At the GGA-PBEsol level, wurtzite aluminium nitride (space group P63mc) (under uniaxial strain of +0.75% in the [11-20] direction) shows an a-axis lattice constant of 3.114 Å, a c of 4.976 Å, a mass per unit volume of 3.242 g/cm³, an average distance from each atom to its closest neighbor of 1.892 Å, a shortest center-to-vertex distance in the Al coordination polyhedron of 1.892 Å and a longest Al bond length in the first coordination shell of 1.904 Å. As measured, unstrained AlN (point group 6mm, P63mc) has a density of 3.26 g/cm³. As measured, unstrained AlN (wurtzite, P63mc) has a = 3.11, c = 4.98 Å (300 K). According to GGA-PBE, W6Fe2Co4B (space group Fd-3m) has an a-axis lattice constant of 10.92 Å. According to r²SCAN, MgZnSSe (space group P3m1) (under 1.5 GPa) has an a-axis lattice constant of 3.967 Å, a c of 13.02 Å, a mass per unit volume of 3.756 g/cm³, an average distance from each atom to its closest neighbor of 2.390 Å, a shortest center-to-vertex distance in the Zn coordination polyhedron of 2.318 Å and a longest Zn bond length in the first coordination shell of 2.439 Å. According to GGA-PBE, Ni5Pd3 (space group I4/mmm) (-0.5% biaxial strain in the (001) plane) has an a-axis lattice constant of 5.272 Å, a c of 7.301 Å, a mass per unit volume of 10.03 g/cm³, an average distance from each atom to its closest neighbor of 2.609 Å, a shortest center-to-vertex distance in the Pd coordination polyhedron of 2.609 Å and a longest Pd bond length in the first coordination shell of 2.636 Å. At the GGA-PBEsol level, Ga4PN3 (space group P-43m) shows an a-axis lattice constant of 4.742 Å, a mass per unit volume of 5.480 g/cm³, an average distance from each atom to its closest neighbor of 2.031 Å, a shortest center-to-vertex distance in the Ga coordination polyhedron of 2.005 Å and a longest Ga bond length in the first coordination shell of 2.214 Å. According to GGA-PBEsol, Cu3Au-type MnNi3 ((111) plane strained biaxially by +1%) has an a-axis lattice constant of 3.522 Å, a mass per unit volume of 8.783 g/cm³, an average distance from each atom to its closest neighbor of 2.478 Å, a shortest center-to-vertex distance in the Ni coordination polyhedron of 2.478 Å, a longest Ni bond length in the first coordination shell of 2.503 Å and an ε⊥ (normal to the (111) plane) of -0.522 %. Experimentally, unstrained MnNi3 (cP4, Pm-3m) has a = 3.58 Å. At the GGA-PBEsol level, InAl2Sb3 (space group P3m1) (under 3 GPa) shows an a-axis lattice constant of 4.365 Å, a c of 10.69 Å, a mass per unit volume of 5.027 g/cm³, an average distance from each atom to its closest neighbor of 2.645 Å, a shortest center-to-vertex distance in the In coordination polyhedron of 2.726 Å and a longest In bond length in the first coordination shell of 2.763 Å. At the LDA level, HfTiV2O8 (space group Imm2) shows an a-axis lattice constant of 6.425 Å, a lattice parameter b of 6.498 Å, a c of 5.897 Å, a mass per unit volume of 6.154 g/cm³, an average distance from each atom to its closest neighbor of 1.883 Å and a shortest center-to-vertex distance in the V coordination polyhedron of 1.850 Å.